Simulation summary

revTPSS run on pyrite-type manganese ditelluride (Pa-3) finished: a = 6.533 angstrom; vs measured: a = 6.954 Å (pyrite)